Calculated properties

According to PBEsol ΔSCF on r2SCAN+rVV10 geometries, a surface Zr atom (bonded to 6 O and H; 2.0 Å below the adsorbate-free surface's top heavy atom) beside the adsorbed product of the step O-H* + SiH3(NiPr2) → O-SiH3* + HNiPr2 on hydroxylated (-111) surface of monoclinic ZrO2 (2.3 terminal OH/nm², 2.3 bridging OH/nm², 2.3 H2O/nm²) (surface coverage 0.75 nm⁻²) (remark: its lab check passed, but had no case like this; its calibration, in a metal, may not carry over; the product may have lower forms; less sure for a transition metal in a compound) has a Zr 3d5/2 core ionization energy (relative to the vacuum level of the surface with no adsorbate, calibrated using one experimental peak) of 186.05 eV.